Simulation summary

According to r2SCAN+rVV10, Pb3Ti2SnO9 (Cm) (remark: doubtful: it includes the strain energy of another functional's geometry) has a formation energy of -2.32 eV per atom.